With PBEsol+D3(BJ), we obtain for a neutral Mg vacancy defect in MgBe2N2 (P-3m1) (calculated in a cell of 45 atoms) (remark: doubtful) a net spin moment of the cell of 0.000 μB.
Calculations on UPS (P4/nmm) with LDA yield a density of states within about 0.4 eV of the Fermi level of 1.700 states/eV per atom, a spin polarisation near the Fermi level of 51.78 % and a largest spin moment on one atom of 1.532 μB. When it is measured, the ordered moment is 1.6 μB (ZrSiS type, for U).
Calculations on a KRh2P2(101) slab (I4/mmm) (d_slab = 7.4 Å) with LDA yield a density of states within about 0.2 eV of the Fermi level of 0.704 states/eV per atom.
Calculations on CuAsO2 (C2) with PBEsol+D3(BJ) (remark: doubtful: it includes the strain energy of another functional's geometry) yield a formation energy of -0.76 eV/atom.
With r²SCAN, we obtain for an Ag atom occupying a Ni lattice site in Co4NiSi5 (P4/m) (1 in every 4 substituted) (remark: doubtful: the cells may differ in a second way, such as a distortion that only some of them made, so their differences needn't come from the stated change) a lattice constant a of 6.391 Å, a lattice constant c of 2.640 Å, a mean distance from the doped site to its 14 nearest neighbours of 2.685 Å and a change in volume per atom of 2.251 %.
Calculations on a Ni atom occupying a Co lattice site in full-Heusler MnCo2Al (Ni doping level: 6.25%) with PBEsol+DMFT yield a largest lasting moment of a d shell in the paramagnet of 3.239 μB and a largest instantaneous moment of a d shell of 3.460 μB.
With r2SCAN+D3(BJ), we obtain for Ca2RhF8 (C2/m) a magnetic moment of 0.09 μB/atom.
With r2SCAN+rVV10, we obtain for a sheet of SnSe (P21/m) (4 layers) (remark: doubtful: the cells may differ in a second way, such as a distortion that only some of them made, so their differences needn't come from the stated change) a hole mass (harmonic mean over directions) of 0.153 m_e.
With r²SCAN, we obtain for a vanadium atom occupying a Nb lattice site (site 1 of 2) in Ti5Nb3N8 (P-1) (1 in every 6 substituted) a substitution energy of -0.38 eV.
Calculations on a P atom occupying a Se lattice site in Y3Sb2Se (P-3m1) (1 in every 4 substituted) with PET-MAD-S 1.6 (machine-learned potential) yield a substitution energy of 0.19 eV.
Calculations on Zr4Zn2S (C2/m) with r²SCAN yield a volume of 19.4 Å³/atom.
Calculations on Nb2Ru (I4/mmm) with optB88-vdW (remark: doubtful: it includes the strain energy of another functional's geometry) yield a formation energy of -0.17 eV/atom.
Calculations on a Cd atom occupying an Ag lattice site in AgAl6 (R-3m) (1 in every 4 substituted) with r²SCAN yield a substitution energy of 0.44 eV.
Calculations on In substituting for Al in AlBP2 (Pmn21) (1 in 8) with HSE yield a calculated widest gap near the Fermi level of 1.092 eV and a calculated gap between filled and empty levels of 1.092 eV.
With GGA-PBEsol, we obtain for the (110) surface of TaPt (Pmma) (9.5 Å film) a surface energy of 2.72 J/m2.
With PET-MAD-S 1.6 (machine-learned potential), we obtain for HfZrPdS6 (P1) a shear modulus (Hill average) of 19.92 GPa, a Young's modulus (Hill average) of 48.30 GPa, a highest zone-centre vibration of the computed cell of 475.0 cm⁻¹, an energy of mixing from Zr2PdS6 and Hf2PdS6 in the P-1 structure of 0.069 meV/atom, a Poisson's ratio (Hill average) of 0.212 and a longitudinal speed of sound in a polycrystal of 3.389 km/s.
Calculations on N substituting for C in ScB2C (Pmma) (1 in 8) with HSE yield a density of states within about 0.4 eV of the Fermi level of 0.189 states/eV per atom.
With r²SCAN, we obtain for neutral antisite C on the N sublattice (site 3 of 4) in Hf2Zr5C3N4 (Cm) (calculated in a cell of 42 atoms) a mean outward shift of the defect site's first shell of neighbours of -0.018 Å and a largest shift of a host atom of 0.031 Å.
Calculations on Fe6SiGe2 (P-62m) with GGA-PBEsol yield a lattice constant a of 6.443 Å, a lattice constant c of 2.939 Å, a density of 7.991 g/cm³, a mean distance to the nearest neighbour of 2.358 Å and a mean distance from Ge to its 9 nearest neighbours of 2.454 Å.
Calculations on neutral antisite Cu on the Ni sublattice (next to 7 Cu, 4 Ni and 1 Ta) in TaNi6Cu5 (P2/m) (calculated in a cell of 24 atoms) with r²SCAN yield a mean outward shift of the defect site's first shell of neighbours of 0.011 Å and a largest shift of a host atom of 0.064 Å.
Calculations on a Co atom occupying an Al lattice site (6-fold site) in Pt2Al3 (P-3m1) (1 in every 18 substituted) with r²SCAN yield a lattice constant a of 4.202 Å, a lattice constant c of 5.201 Å, a mean distance from the doped site to its 6 nearest neighbours of 2.582 Å and a change in volume per atom of -0.165 %.
With GGA-PBEsol, we obtain for a (101) surface slab of Sr2BiF2 (film thickness ~8 Å, plane indexed on the ordered lattice) a density of states within about 0.2 eV of the Fermi level of 0.266 states/eV per atom.
With GGA-PBEsol, we obtain for a RbScGeBr6(11-20) slab (P312) (d_slab = 10.5 Å) a calculated smallest direct gap of 2.640 eV.
With r²SCAN, we obtain for a Hf3PdNi2Al3(10-10) slab (P-62m) (d_slab = 6.0 Å) a mean distance to the nearest neighbour of 2.547 Å, a distance between the film's outermost nuclei of 4.675 Å and a shortest distance between two atoms of 2.491 Å.
With HSE, we obtain for Al3PAsSb (C222) a calculated widest gap near the Fermi level of 1.562 eV and a calculated gap between filled and empty levels of 1.562 eV.
Calculations on the (111) surface of Zr3Sn (Pm-3m) (10.2 Å film) with r2SCAN+SOC yield a work function of 4.16 eV.
Calculations on the (0001) surface of AmCl3 (P63/m) (4.1 Å film) with GGA-PBEsol (remark: doubtful) yield a work function of 6.25 eV.
With GGA-PBEsol, we obtain for TiNb2Mo3 (P4/mmm) an elastic constant C33 of 323.5 GPa, an elastic constant C44 of 32.60 GPa, a Poisson's ratio (Hill average) of 0.388, a longitudinal speed of sound in a polycrystal of 5.591 km/s, a transverse speed of sound in a polycrystal of 2.392 km/s and an elastic Debye temperature of 319.6 K.
Calculations on a Na atom occupying a Ca lattice site in CaMnF6 (Fm-3m) (1 in every 4 substituted) with PBEsol+SOC yield a net spin moment of the cell of 11 μB, a largest spin moment on one atom of 2.668 μB and a largest orbital moment on one atom, in size of 0.119 μB.
Calculations on the (010) surface of Fe2Co2Al7 (C2/m) (11.1 Å film) with HSE03 (remark: doubtful: it includes the strain energy of another functional's geometry) yield a surface energy of 1.81 J/m2.
With GGA-PBEsol, we obtain for Ti3V3C5N (P4/mmm) a density of states within about 0.4 eV of the Fermi level of 0.452 states/eV per atom, a spin polarisation near the Fermi level of 0.96 % and a largest spin moment on one atom of 0.071 μB.
Calculations on Ca4MnHgO6 (C2/m) with BLYP+U yield a magnetic moment of 0.42 μB/atom.